DFT results

Cr1 Mo1 V2 [Fm-3m], uniaxially strained by +1.5% along [110] by HISS => density of states within about 0.2 eV of the Fermi energy 0.633 states/eV per atom, mean Fermi velocity ⟨vF⟩ 6.402 10⁵ m/s, strain energy 11.70 meV atom⁻¹, uniaxial stress (+ tensile, − compressive) -6.123 GPa
FrCs3I4 [Cmmm] by PBEsol (remark: without LO-TO splitting) => highest-frequency Γ mode without LO–TO splitting 64 cm-1